Calculated properties

Compound & System & Theory & Remark & Result & experimental value \\
\hline
NaCl & at 8 GPa & PET-OMat-S (machine-learned potential) & doubtful & isotropic average of the lattice thermal conductivity tensor at 300 K 14.89 W/m·K; isotropic average of the lattice thermal conductivity tensor at 300 K in the absence of isotopic disorder 15.23 W/m·K & NaCl (rock salt, Fm-3m) at ambient pressure: thermal conductivity = 6.3 W/(m K) (273 K, sample pressed at 8000 atm) \\
zinc-blende ZnS & +1.5% uniaxial strain along [111] & Stillinger-Weber (force field) & - & E$_{strain}$ 0.857 meV atom⁻¹; σ (uniaxial, tension positive) 0.927 GPa & - \\